First-principles data

Within HSE06 hybrid DFT, the (11-20) surface of BaGaAl (P-6m2) (t_film = 17.7 Å) is found to have a vacuum work function of 3.20 eV.
Within DFT (PBEsol), the (10-11) surface of La2PtAl6Si4 (R-3m) (t_film = 7.2 Å) is found to have a vacuum work function of 3.63 eV.
The (110) surface of RuIrO4 (I41md) (t_film = 4.5 Å) was studied in DFT (PBEsol), where its vacuum work function equals 5.73 eV.
The (110) surface of VPt3Zn2 (P4/mmm) (7.8 Å film) was studied in vdW-DF3-opt1, where its vacuum work function equals 5.05 eV.
Within r2SCAN meta-GGA, the (001) surface of Au2Cu3Al2 (C2/m) (6.3 Å film) is found to have a vacuum work function of 4.32 eV.
The (10-10) surface of Sc2AsTe (R-3m) (t_film = 11.3 Å) was studied in r2SCAN meta-GGA, where its vacuum work function equals 3.56 eV.
Within r2SCAN meta-GGA, the (101) surface of Ti5GaSb2 (I4/mcm) (t_film = 6.9 Å) is found to have a vacuum work function of 3.76 eV.
Within DFT (PBEsol), the (100) surface of TaGeSb (P4/nmm) (t_film = 5.6 Å) is found to have a vacuum work function of 4.64 eV.
Within r2SCAN+SOC, the (110) surface of Y2SiSe (I41/amd) (t_film = 8.1 Å) is found to have a vacuum work function of 3.69 eV.
Within DFT (PBEsol), a neutral Zr-on-Hf antisite (5-fold site) in a sheet of Hf4ZrS8Te2 (30-atom cell) is found to have a vacuum work function of 5.10 eV.
Within HSE06 hybrid DFT, the (110) surface of FeB-type zirconium monogermanide (t_film = 6.8 Å) is found to have a vacuum work function of 3.62 eV.
Within HSE06 hybrid DFT, the (110) surface of Ti3CN2 (Cmcm) (8.0 Å film) is found to have a vacuum work function of 3.56 eV.